Calculations on Fr₂TeCl₆ in Fm3̄m, no. 225 (+2.4% biaxial strain in the (110) plane, other dimensions held) with CAM-B3LYP yield a computed smallest direct gap of 6.362 eV and a median optical transition energy of 12.18 eV. Calculations on SrAuO2 in C2/m (-1.5% uniaxial strain along [010]) with r2SCAN0 yield a computed smallest direct gap of 3.987 eV. With DFT-HSE06, we obtain for La₃NbO₇ in Cmcm, no. 63 a computed smallest direct gap of 4.612 eV. Calculations on SrZrF₆ in R3̄, no. 148 with DFT-HSE06 yield a computed smallest direct gap of 9.384 eV.